{"formula": "La5Pb3C", "sg": "P63/mcm, #193", "case": "(11-21) facet", "xc": "r2SCAN", "surface energy σ [J/m²]": 0.8}
{"formula": "Ta18AgGe11", "sg": "C2, #5", "case": "(1 1 0) facet", "xc": "r2SCAN", "surface energy σ [J/m²]": 1.8}
{"formula": "BiSc12Al11N24", "sg": "Pm", "case": "(12-1) surface", "xc": "r2SCAN", "surface energy σ [J/m²]": 1.6}
{"formula": "Ba3SrTa2O9", "sg": "P63/mmc, #194", "case": "(10-10) facet", "xc": "r2SCAN", "surface energy σ [J/m²]": 0.9}
{"formula": "MgAgAs-type ErPdSb", "case": "(1 0 0) facet", "xc": "r2SCAN", "surface energy σ [J/m²]": 1.2}
{"formula": "Ni4Ta2O9", "sg": "Pbcn", "case": "(100) surface", "xc": "r2SCAN", "surface energy σ [J/m²]": 1.2}
{"formula": "Pr3Sn", "sg": "Pm-3m, #221", "case": "(1 1 1) facet", "xc": "r2SCAN", "surface energy σ [J/m²]": 0.9}
{"formula": "ZrPt", "sg": "Cmcm", "case": "(131) surface", "xc": "r2SCAN+rVV10", "surface energy σ [J/m²]": 2.2}